DFT results

Compound  Symmetry  Functional  Result
Ba3HfV2O9  No. 5  r²SCAN+U  electrons per atom (filled shells, Ba 5p) 5.9; band centre from the valence band top (filled shells, Ba 5p) -11.31 eV; electrons per atom (filled shells, Hf 5d) 1.9; band centre from the valence band top (filled shells, Hf 5d) -4.06 eV; electrons per atom (filled shells, V 3d) 3.0; band centre from the valence band top (filled shells, V 3d) -3.39 eV
BaAu2Al4  Pnma  r2SCAN  electrons per atom (filled shells, Ba 5p) 5.9; band centre from the Fermi level (filled shells, Ba 5p) -13.52 eV; electrons per atom (filled shells, Au 5d) 9.5; band centre from the Fermi level (filled shells, Au 5d) -5.82 eV; electrons per atom (filled shells, Al 3p) 2.4; band centre from the Fermi level (filled shells, Al 3p) -3.55 eV
CaGaAl2  Pnma  r2SCAN  electrons per atom (filled shells, Ga 4s) 1.2; band centre from the Fermi level (filled shells, Ga 4s) -6.45 eV; electrons per atom (filled shells, Ga 4p) 2.8; band centre from the Fermi level (filled shells, Ga 4p) -2.38 eV; electrons per atom (filled shells, Al 3p) 2.3; band centre from the Fermi level (filled shells, Al 3p) -2.94 eV
TaPd2Au6  No. 12  r2SCAN  electrons per atom (filled shells, Ta 5d) 3.8; band centre from the Fermi level (filled shells, Ta 5d) -3.43 eV; electrons per atom (filled shells, Pd 4d) 9.3; band centre from the Fermi level (filled shells, Pd 4d) -3.08 eV; electrons per atom (filled shells, Au 5d) 9.7; band centre from the Fermi level (filled shells, Au 5d) -4.71 eV
PbEu(OH)2Br2  No. 8  r2SCAN  electrons per atom (filled shells, Pb 6s) 1.8; band centre from the valence band top (filled shells, Pb 6s) -9.08 eV; electrons per atom (filled shells, Pb 6p) 1.0; band centre from the valence band top (filled shells, Pb 6p) -6.00 eV; electrons per atom (filled shells, Eu 5d) 0.9; band centre from the valence band top (filled shells, Eu 5d) -5.72 eV
InZr4N3  No. 194  r2SCAN  electrons per atom (filled shells, N 2p) 4.1; band centre from the Fermi level (filled shells, N 2p) -5.41 eV
HfTiPdCu  No. 99  r2SCAN  electrons per atom (filled shells, Cu 3d) 9.7; band centre from the Fermi level (filled shells, Cu 3d) -3.25 eV
TlGaSi3O8  No. 2  r2SCAN  electrons per atom (filled shells, Tl 6s) 1.9; band centre from the valence band top (filled shells, Tl 6s) -1.98 eV; electrons per atom (filled shells, Tl 6p) 0.4; band centre from the valence band top (filled shells, Tl 6p) -2.29 eV; electrons per atom (filled shells, Ga 4s) 0.5; band centre from the valence band top (filled shells, Ga 4s) -6.25 eV
BaNdAgS3  Cmcm  r²SCAN+rVV10  electrons per atom (filled shells, Ag 4d) 9.8; band centre from the valence band top (filled shells, Ag 4d) -3.74 eV; electrons per atom (filled shells, Ba 5p) 6.0; band centre from the valence band top (filled shells, Ba 5p) -12.39 eV; electrons per atom (filled shells, Nd 5d) 1.9; electrons per atom (filled shells, S 3p) 5.0
Ta4Mo  I4/mmm  r2SCAN  electrons per atom (filled shells, Ta 5d) 4.0; band centre from the Fermi level (filled shells, Ta 5d) -1.80 eV; electrons per atom (filled shells, Mo 4d) 5.4; band centre from the Fermi level (filled shells, Mo 4d) -1.91 eV
Ca2Cu3O5  No. 65  r2SCAN  electrons per atom (filled shells, Cu 3d) 9.2; band centre from the valence band top (filled shells, Cu 3d) -2.85 eV; electrons per atom (filled shells, O 2p) 5.2; band centre from the valence band top (filled shells, O 2p) -3.42 eV
MnTa4S10  No. 160  r²SCAN+rVV10  electrons per atom (filled shells, Mn 3d) 5.4; band centre from the Fermi level (filled shells, Mn 3d) -2.92 eV; electrons per atom (filled shells, Ta 5d) 3.8; electrons per atom (filled shells, S 3p) 4.4; band centre from the Fermi level (filled shells, S 3p) -3.33 eV
ScMn2Al4  No. 139  r2SCAN  electrons per atom (filled shells, Sc 3d) 2.0; band centre from the Fermi level (filled shells, Sc 3d) -1.82 eV; electrons per atom (filled shells, Mn 3d) 5.8; band centre from the Fermi level (filled shells, Mn 3d) -2.21 eV; electrons per atom (filled shells, Al 3p) 2.4; band centre from the Fermi level (filled shells, Al 3p) -3.38 eV
In2Cr3O8  No. 12  r²SCAN+U  electrons per atom (filled shells, In 5s) 0.6; band centre from the Fermi level (filled shells, In 5s) -5.87 eV; electrons per atom (filled shells, In 5p) 0.7; band centre from the Fermi level (filled shells, In 5p) -4.49 eV; electrons per atom (filled shells, Cr 3d) 4.0; band centre from the Fermi level (filled shells, Cr 3d) -2.59 eV
HoRu4B4  No. 142  r2SCAN  electrons per atom (filled shells, Ho 5d) 2.0; band centre from the Fermi level (filled shells, Ho 5d) -2.98 eV; electrons per atom (filled shells, Ru 4d) 7.2; band centre from the Fermi level (filled shells, Ru 4d) -2.84 eV; electrons per atom (filled shells, B 2p) 2.4; band centre from the Fermi level (filled shells, B 2p) -4.27 eV
YTi2TaO8  No. 12  r2SCAN  electrons per atom (filled shells, Y 4d) 1.1; band centre from the valence band top (filled shells, Y 4d) -3.28 eV; electrons per atom (filled shells, Ti 3d) 1.9; band centre from the valence band top (filled shells, Ti 3d) -3.31 eV; electrons per atom (filled shells, Ta 5d) 2.3; band centre from the valence band top (filled shells, Ta 5d) -4.02 eV